First-principles data

crystal & space group & functional & bulk modulus [GPa] \\
\hline
Pt3TiSc2 & Immm & DFT (PBEsol) & 158 \\
Li2Cs2P2Se6 & P2_1/c & r2SCAN meta-GGA & 13 \\
BeZn3Se4 & P-43m & r2SCAN meta-GGA & 69 \\
MnP-type RhSb & - & r2SCAN meta-GGA & 147 \\
Co3La4O9 & Pnma & r²SCAN+U & 114 \\
Zn4Pt & I4/m & r2SCAN meta-GGA & 135 \\
TaHfSe4 & C2/m & r2SCAN meta-GGA & 29 \\
Mg3Al4Hf(HPO4)4(PO4)4·8H2O & P1 & r2SCAN meta-GGA & 43 \\
Al3GaCdSb4Se & R3m & r²SCAN+rVV10 & 56 \\
WMn16Rh15Si16 & Cm & r2SCAN meta-GGA & 153 \\
Zn12Ni5Sr2 & R-3m & r2SCAN meta-GGA & 88 \\
SnHf3Sr4O12 & P-1 & r2SCAN meta-GGA & 166 \\
TaUC2 & R-3m & r²SCAN+rVV10 & 230 \\
U2CaSrO8 & R-3m & r2SCAN meta-GGA & 150 \\
Mg15Ga & P-6m2 & r2SCAN meta-GGA & 41 \\
Tl2Li5 & R-3m & r2SCAN meta-GGA & 26 \\
GdOF & R-3m & r2SCAN meta-GGA & 140 \\
AlZn5Ni6 & P2/m & r2SCAN meta-GGA & 171 \\
Bi3AsTe6 & R3m & r²SCAN+D4 & 28 \\
CdNa2Cl4 & Pbam & r2SCAN meta-GGA & 29 \\
FeTb2C4 & Ibam & r2SCAN meta-GGA & 152 \\
In3Pt4Sr2 & Cmce & DFT (PBEsol) & 104 \\
skutterudite-type NiSb3 & - & r2SCAN meta-GGA & 80 \\
Hg5TeSe4 & P3m1 & DFT (PBEsol) & 48 \\